crystal  symmetry  theory  result
luzonite Ga0.75Al0.25As  -  r2SCAN  elastic constant C11 117 GPa; elastic constant C12 51.6 GPa; elastic constant C44 59.6 GPa
rhombohedral FeSO3  R-3  r2SCAN+U  heat capacity per unit mass at constant volume and 298 K 0.657 J/(g K)